First-principles data

Calculations on TbRhIn5 in P4/mmm, No. 123 with DFT-r2SCAN yield an electrons per atom (filled shells, Tb 5d) of 2.5, a band centre from the Fermi level (filled shells, Tb 5d) of -2.48 eV, an electrons per atom (filled shells, Rh 4d) of 8.5, a band centre from the Fermi level (filled shells, Rh 4d) of -2.58 eV, an electrons per atom (filled shells, In 5s) of 1.1 and a band centre from the Fermi level (filled shells, In 5s) of -5.96 eV.
With DFT-r2SCAN, we obtain for Ba2Pd3As5 in Ibam, No. 72 a mean Bader basin volume (Ba) of 24.6 Å³, a mean Bader basin volume (Pd) of 19.9 Å³ and a mean Bader basin volume (As) of 21.6 Å³.
With DFT-r2SCAN, we obtain for Ta3Ag in Cmmm an absorption of a small sphere in water (400 to 700 nm) of 17 μm²/μm³ and an absorption of a small sphere in water (700 to 1350 nm) of 3.5 μm²/μm³.
With DFT-r2SCAN, we obtain for CaCu4S3 in Cmcm, No. 63 a mean electron effective mass of 0.32 m_e.
With DFT-r2SCAN, we obtain for Pd2PtSb in P4/mmm an absorption of a small sphere in water (400 to 700 nm) of 12 μm²/μm³ and an absorption of a small sphere in water (700 to 1350 nm) of 4.5 μm²/μm³.
Calculations on TlSn2VCl8 in P-1, No. 2 with r²SCAN+U+rVV10 yield an electron mass (along b) of 2.6 m_e and an electron mass (at 7° from c) of 22 m_e.
Calculations on Ta2AuC in R-3m, No. 166 with DFT-r2SCAN yield an electrons per atom (filled shells, Ta 5d) of 3.9, a band centre from the Fermi level (filled shells, Ta 5d) of -3.58 eV, an electrons per atom (filled shells, Au 5d) of 9.5, a band centre from the Fermi level (filled shells, Au 5d) of -4.92 eV, an electrons per atom (filled shells, C 2p) of 3.3 and a band centre from the Fermi level (filled shells, C 2p) of -5.28 eV.
With r²SCAN+rVV10, we obtain for SrCoB in P4/nmm a mean Bader charge (Sr) of 1.11 e, a mean Bader charge (Co) of -0.15 e and a mean Bader charge (B) of -0.87 e.
Calculations on Sc7Pd2TeSe in Imm2, No. 44 with DFT-r2SCAN yield a reflectance (450 nm) of 35 %, a reflectance (550 nm) of 40 %, a reflectance (633 nm) of 47 % and a reflectance (650 nm) of 49 %.
With DFT-r2SCAN, we obtain for Zr2Mo4C3As3 in C2/c, No. 15 a band centre from the Fermi level (filled shells, As 4s) of -11.77 eV, an electrons per atom (filled shells, As 4p) of 3.6 and a band centre from the Fermi level (filled shells, As 4p) of -3.89 eV.
With r²SCAN+rVV10, we obtain for NaZn2(SO3)2(OH)·H2O in P-1, No. 2 an elastic constant (C44) of 19.2 GPa, an elastic constant (C55) of 23.6 GPa, an elastic constant (C66) of 28.7 GPa, an elastic constant (C14) of -12.1 GPa, an elastic constant (C15) of 2.6 GPa and an elastic constant (C16) of 7.6 GPa.
With DFT-r2SCAN, we obtain for Ti4RhCu in Cmmm, No. 65 an interband ε2 (0.5 eV) of 81, an interband ε2 (0.75 eV) of 68, an interband ε2 (1 eV) of 45, an interband ε2 (1.25 eV) of 45, an interband ε2 (1.5 eV) of 35 and an interband ε2 (2 eV) of 31.
Calculations on Fr2NaGdI6 in Fm-3m, No. 225 with DFT-HSE06 yield a calculated least direct gap of 3.96 eV and a calculated band gap with spin-orbit coupling of 3.61 eV.
With DFT-r2SCAN, we obtain for Ti5WMn6 in Cmmm, No. 65 a net magnetic moment of 0.25 μB/atom.
With DFT-r2SCAN, we obtain for Zr2FeNi3 in R-3m a calculated band gap of 0.00 eV.
With DFT-r2SCAN, we obtain for Dy2Ni3Si5 in Ibam, No. 72 an interband ε2 (3 eV) of 15 and an interband ε2 (5 eV) of 11.
With DFT-HSE06, we obtain for MgCoP2O7 in C2, No. 5 a calculated least direct gap of 5.05 eV.
With r²SCAN+rVV10, we obtain for C10H12F6NO2P in P-1, No. 2 a mean Bader basin volume (C) of 9.8 Å³, a mean Bader basin volume (H) of 4.7 Å³, a mean Bader basin volume (P) of 2.1 Å³, a mean Bader basin volume (O) of 17.8 Å³, a mean Bader basin volume (N) of 10.6 Å³ and a mean Bader basin volume (F) of 14.3 Å³.
With r²SCAN+rVV10, we obtain for Na6CaBr8 in Fm-3m, No. 225 a volume of 27.4 Å³/atom.
With DFT-r2SCAN, we obtain for V12ZnSn3 in Pmmm, No. 47 a field gradient Vzz (Zn) of -1.30 ×10²¹ V/m², a field gradient's asymmetry (Zn) of 0.77, a quadrupole coupling size (Zn) of 3.83 MHz and a highest NQR line (Zn) of 1.05 MHz.
With DFT-r2SCAN, we obtain for Ba6Si2Sb in Immm, No. 71 a net magnetic moment of 0.07 μB/atom.
With DFT-r2SCAN, we obtain for MgIn2F4 in C2/c, No. 15 an electrons per atom (filled shells, In 5s) of 1.6, a band centre from the valence band top (filled shells, In 5s) of -3.20 eV, an electrons per atom (filled shells, In 5p) of 0.8, a band centre from the valence band top (filled shells, In 5p) of -4.27 eV, an electrons per atom (filled shells, F 2p) of 5.7 and a band centre from the valence band top (filled shells, F 2p) of -5.77 eV.
Calculations on TaNb2Ru3 in Pmma, No. 51 with DFT-r2SCAN yield a formation energy of -0.35 eV/atom.
With r²SCAN+rVV10, we obtain for CsMnSbSe3 in Cmc21 an electrons per atom (filled shells, Sb 5p) of 2.4, an electrons per atom (filled shells, Se 4p) of 4.8 and a band centre from the valence band top (filled shells, Se 4p) of -2.53 eV.
Calculations on La(SeO3)F in P-1, No. 2 with DFT-r2SCAN yield a hole mass (at 4° from a) of 1.4 m_e, a hole mass (at 4° from b) of 4.5 m_e and a hole mass (at 2° from the normal to the ab plane) of 16 m_e.
With DFT-r2SCAN, we obtain for Y6Ge2AsS3 in C2/m, No. 12 a shear modulus of 55.1 GPa, a Young's modulus of 134 GPa, a Poisson ratio of 0.22, a density of 5.02 g/cm³, a hydrostatic bulk modulus of 79.8 GPa and a universal anisotropy index of 0.38.
With r²SCAN+rVV10 shifted to the HSE06 gap, we obtain for Ba4As2BrCl in P2/m, No. 10 a refractive index at long wavelengths of 2.37, an electronic permittivity of 5.64, a refractive index at 589 nm of 2.72, a birefringence at long wavelengths of 0.020, a birefringence at 589 nm of 0.005 and an onset of direct absorption at 1 per μm of 1.75 eV.
Calculations on Fe3InSn2 in P6/mmm, No. 191 with DFT-r2SCAN yield a nearest neighbours (Fe–Fe) of 2.66 Å, a nearest neighbours (Fe–In) of 2.66 Å and a nearest neighbours (Fe–Sn) of 2.70 Å.
With DFT-r2SCAN, we obtain for Sc3Rh2Sn in P4/mmm, No. 123 a reflectance (450 nm) of 44 %, a reflectance (550 nm) of 49 %, a reflectance (633 nm) of 53 % and a reflectance (650 nm) of 53 %.
With DFT-r2SCAN, we obtain for Li3Pa2USe6 in C2/m, No. 12 a states at the Fermi level of 0.38 per eV per atom.
With DFT-r2SCAN, we obtain for Zr3RuO in Cmcm a formation energy of -1.43 eV/atom.
Calculations on Eu3SbO7 in Cmcm with r²SCAN shifted to the HSE06 gap yield a refractive index at 589 nm (along a) of 2.14, a refractive index at 589 nm (along b) of 2.09 and a refractive index at 589 nm (along c) of 2.07.